First-principles data

TmPtIn in P-62m
functional: r2SCAN
Δ_SC (no 4f moments): 0.14 meV
London magnetic penetration depth with 4f moments neglected: 60 nm
coherence length ξ neglecting 4f moments: 440 nm
renormalized Sommerfeld coefficient γ_0(1 + λ_ep): 7.4 mJ/(K² mol of formula units)
N(E_F) for both spins: 0.69 per eV per atom
intraband plasma frequency Ω_p: 4.0 eV

HoRuGa3 in Pm-3m
functional: r2SCAN
Δ_SC (no 4f moments): 0.040 meV
London magnetic penetration depth with 4f moments neglected: 65 nm
coherence length ξ neglecting 4f moments: 1800 nm
renormalized Sommerfeld coefficient γ_0(1 + λ_ep): 5.7 mJ/(K² mol of formula units)
N(E_F) for both spins: 0.35 per eV per atom
intraband plasma frequency Ω_p: 3.6 eV

Pr3NiGa10 in Pmmm, orthorhombic
functional: r2SCAN
Δ_SC (no 4f moments): 0.023 meV
London magnetic penetration depth with 4f moments neglected: 65 nm
coherence length ξ neglecting 4f moments: 4100 nm
renormalized Sommerfeld coefficient γ_0(1 + λ_ep): 11 mJ/(K² mol of formula units)
N(E_F) for both spins: 0.24 per eV per atom
intraband plasma frequency Ω_p: 3.6 eV

NdAu2In in Fm-3m, cubic
functional: r2SCAN
Δ_SC (no 4f moments): 0.40 meV
relative spread of the superconducting gap, neglecting 4f magnetic moments: 42 %
London magnetic penetration depth with 4f moments neglected: 49 nm
coherence length ξ neglecting 4f moments: 220 nm
renormalized Sommerfeld coefficient γ_0(1 + λ_ep): 7.3 mJ/(K² mol of formula units)
N(E_F) for both spins: 0.38 per eV per atom